Calculated properties

formula & space group & case & functional & remark & surface energy [J/m²] & lab value \\
\hline
Ga$_5$P$_2$As$_3$(010) & Cm, #8 & t$_{film}$ = 5.9 Å & revPBE & doubtful: it includes the strain energy of another functional's geometry & 0.6 & - \\
ThCr2Si2-type Fe$_2$BaAs$_2$(101) & - & t$_{film}$ = 7.6 Å & r2SCAN & doubtful: it includes the strain energy of another functional's geometry & 1.2 & - \\
TiTaC2 & R-3m & (10-10) surface, 3.6 Å film & PBEsol & - & 3.3 & - \\
PtZrSi$_2$(010) & Pmn2$_1$, #31 & t$_{film}$ = 11.5 Å & PBE & - & 1.7 & - \\
BaTeS$_2$(100) & P$\bar{4}$2$_1$m, #113 & t$_{film}$ = 10.8 Å & PBEsol & - & 0.4 & - \\
orthorhombic NiTiSi(100) & Pnma, #62 & t$_{film}$ = 9.1 Å & PBE & doubtful: it includes the strain energy of another functional's geometry & 2.7 & - \\
GaInScN$_3$(11$\bar{2}$0) & P3m1, #156 & t$_{film}$ = 9.5 Å & LDA & doubtful: it includes the strain energy of another functional's geometry & 2.1 & - \\
wurtzite MgSe & P63mc & (10-10) surface, 14.6 Å film & r2SCAN & doubtful: it includes the strain energy of another functional's geometry & 0.5 & - \\
Mg3ZnIn2 & P-62m & (010) surface, 5.0 Å film & r2SCAN & - & 0.6 & - \\
IrMn$_3$(0001) & P6$_3$/mmc, #194 & t$_{film}$ = 8.1 Å & PBE & doubtful & 2.6 & - \\
Tl$_2$Au(101) & I4/mcm, #140 & t$_{film}$ = 8.9 Å & PBEsol & - & 0.4 & - \\
Cu$_3$Ni(11$\bar{2}$0) & R$\bar{3}$m, #166 & t$_{film}$ = 6.2 Å & r2SCAN & doubtful: it includes the strain energy of another functional's geometry & 2.0 & - \\
HfOs2 & P63/mmc & (10-10) surface, 9.0 Å film & PBE & - & 2.8 & - \\
tetragonal Mn$_2$As(001) & P4/nmm, #129 & t$_{film}$ = 6.3 Å & r2SCAN & doubtful: it includes the strain energy of another functional's geometry & 0.9 & - \\
InNa$_3$(100) & I4/mmm, #139 & t$_{film}$ = 7.3 Å & MACE-MPA-0 (machine-learned potential) & - & 0.2 & - \\
rock-salt EuO(110) & - & t$_{film}$ = 8.8 Å & r2SCAN & doubtful: it includes the strain energy of another functional's geometry & 1.2 & - \\
L12 Ni$_3$Mn(111) & Pm$\bar{3}$m, #221 & t$_{film}$ = 6.1 Å & PBEsol & - & 2.4 & - \\
AlGaP$_2$(11$\bar{2}$0) & P3m1, #156 & t$_{film}$ = 3.9 Å & PBE & - & 0.6 & - \\
MoWO$_4$(010) & Cmmm, #65 & t$_{film}$ = 3.5 Å & PBEsol & - & 1.5 & - \\
wurtzite InSb(10$\bar{1}$0) & P6$_3$mc, #186 & t$_{film}$ = 11.9 Å & WC & doubtful: it includes the strain energy of another functional's geometry & 0.4 & - \\
MnFe2Ni3 & Pmmm & (110) surface, 4.0 Å film & MACE-MPA-0 (machine-learned potential) & - & 1.8 & - \\
Zn$_2$Ba$_3$As$_4$(010) & C2/m, #12 & t$_{film}$ = 6.8 Å & PBE+D3(BJ) & doubtful: it includes the strain energy of another functional's geometry & 0.8 & - \\
Pd2GeSi & P21 & (100) surface, 9.9 Å film & PBE & doubtful: it includes the strain energy of another functional's geometry & 0.6 & - \\
rock-salt TaC & Fm-3m & (001) surface, 4.5 Å film & LDA & - & 2.3 & TaC (phase not stated): mean surface energy 1.29 J/m² (1373 K) \\
Ba2TiO4 & I4/mmm & (001) surface, 20.2 Å film & rigid-ion Morse (force field) & - & 0.6 & - \\
Sc2GaN3 & P-3m1 & (10-10) surface, 8.1 Å film & PET-OMAD-S (machine-learned potential) & - & 2.8 & - \\
InScO$_3$(0001) & R$\bar{3}$, #148 & t$_{film}$ = 18.9 Å & MACE-MPA-0 (machine-learned potential) & - & 1.3 & - \\
L11 CuNi(10$\bar{1}$0) & - & t$_{film}$ = 3.6 Å & SevenNet-l3i5 (machine-learned potential) & - & 1.8 & - \\
Ba$_2$Ge(010) & Pnma, #62 & t$_{film}$ = 8.2 Å & PET-MAD-S 1.6 (machine-learned potential) & - & 0.5 & - \\
GaIn$_2$As$_3$(11$\bar{2}$0) & P3m1, #156 & t$_{film}$ = 8.4 Å & PBE & doubtful: it includes the strain energy of another functional's geometry & 0.4 & - \\
Ga$_2$InP$_3$(010) & Imm2, #44 & t$_{film}$ = 5.9 Å & optB88-vdW & doubtful: it includes the strain energy of another functional's geometry & 0.9 & - \\
wurtzite BeO(11$\bar{2}$0) & P6$_3$mc, #186 & t$_{film}$ = 8.1 Å & PW91 & doubtful: it includes the strain energy of another functional's geometry & 1.4 & - \\